DFT results

We ran r2SCAN meta-GGA on tungsten diarsenide (C2/m) (-1.2% biaxial strain in the (100) plane) and found that its electronic density of states near the Fermi level (within about 0.2 eV) is 0.368 states/eV per atom, its strain energy per atom is 4.708 meV per atom and its average in-plane stress (tensile positive) is -3.684 GPa.
When Hf$_{2}$InN (P6$_{3}$/mmc) is calculated with r2SCAN meta-GGA, the electronic density of states near the Fermi level (within about 0.2 eV) is 0.342 states/eV per atom.
We ran r2SCAN meta-GGA on GaS$_{2}$V (R$\bar{3}$m) and found that its electronic density of states near the Fermi level (within about 0.2 eV) is 0.505 states/eV per atom and its Fermi-surface average of v$_{F}$ is 4.464 10⁵ m/s.
We ran r2SCAN meta-GGA on AlLaZn$_{3}$ (I4mm) and found that its electronic density of states near the Fermi level (within about 0.2 eV) is 0.397 states/eV per atom.